Computed values

hybrid DFT (HSE06) predicts that TaNO [I41md] (-1.5% biaxial strain in the (001) plane) has a calculated E_gap of 2.7 eV. Experimentally, unstrained TaNO (P21/c) has a band gap of 2.5 eV (approximate value). revPBE0 predicts that Mg2 Se1 Te1 [P3m1] (at 4.5 GPa) has a calculated E_gap of 3.6 eV. r2SCAN+D3(BJ) predicts that In1 S3 Si1 [P-31m] (biaxial ε∥ = +0.5%, (0001) plane) has a calculated E_gap of 1.6 eV. DFT (r2SCAN) gives Ac1 O6 Sc1 Se1 [P312] (at the lattice parameters of AcScTeO6) a calculated E_gap of 2.5 eV.